compound	symmetry	case	functional	remark	result
Co4GaGe3	Pmc21	at 6 GPa	DFT (LDA)	-	DOS within ~0.4 eV of EF 0.788 states/eV per atom
Ti2TaVO8	Pmm2	-	DFT-PBEsol	-	DOS within ~0.4 eV of EF 0.305 states/eV per atom; spin polarization near the Fermi level 51.50 %; maximum site-projected spin moment 1.302 μB
MoReS3Se	Pmm2	-1.6% uniaxial strain along [010]	optB88-vdW	-	DOS within ~0.4 eV of EF 0.449 states/eV per atom
HfWN2	P-6m2	P-6m2 order with 25% unlike pairs	DFT-PBEsol	-	DOS within ~0.4 eV of EF 0.177 states/eV per atom
Sn2GeSi3As8	Pm	-	DFT-PBE	-	DOS within ~0.4 eV of EF 0.271 states/eV per atom
TiCo2	P63/mmc	-	WC	-	DOS within ~0.4 eV of EF 1.388 states/eV per atom; spin polarization near the Fermi level -8.00 %; maximum site-projected spin moment 0.463 μB
LiMg14Zr	Amm2	-	DFT-PBE	-	DOS within ~0.4 eV of EF 0.501 states/eV per atom
Fe3Pt4Ni5	Pmmm	+2.4% uniaxial strain along [001], other dimensions held	DFT-PBEsol	-	DOS within ~0.4 eV of EF 0.964 states/eV per atom; spin polarization near the Fermi level -49.65 %; maximum site-projected spin moment 3.035 μB; strain-induced change in total energy 6.899 meV/atom; σ (uniaxial, tension positive) 7.415 GPa
WCoGe	P-62m	without spin polarization	DFT-PBE	-	DOS within ~0.4 eV of EF 1.132 states/eV per atom; total energy with respect to the ferromagnetically initialised solution 8.09 meV per Co atom
Ti7CN6	R-3m	-	DFT (r2SCAN)	-	DOS within ~0.4 eV of EF 0.386 states/eV per atom
Ru7B3	P63mc	(10-10) plane strained biaxially by -2%	DFT (r2SCAN)	-	DOS within ~0.4 eV of EF 0.789 states/eV per atom; strain-induced change in total energy 14.64 meV/atom; average in-plane stress (σxx + σyy)/2 (tensile > 0) -10.35 GPa
HfSn3Se8	R-3m	on the lattice of HfSn3S8	DFT-PBE	doubtful	DOS within ~0.4 eV of EF 0.238 states/eV per atom
CsTe2Se6	R-3m	-	DFT (r2SCAN)	-	DOS within ~0.4 eV of EF 0.468 states/eV per atom
W3ReSSe7	P3m1	-	GFN1-xTB (tight binding)	doubtful: it relaxed to a cell whose proportions differ from the given one's by over 8%	DOS within ~0.4 eV of EF 0.274 states/eV per atom
ZrTa3Si2	Pmc21	(001) plane strained biaxially by -1.5%	DFT (r2SCAN)	-	DOS within ~0.4 eV of EF 0.532 states/eV per atom
HfZrTa2Se8	P2/m	(001) plane strained biaxially by +1.5%	rev-vdW-DF2	-	DOS within ~0.4 eV of EF 0.428 states/eV per atom; strain-induced change in total energy 4.619 meV/atom; average in-plane stress (σxx + σyy)/2 (tensile > 0) 2.104 GPa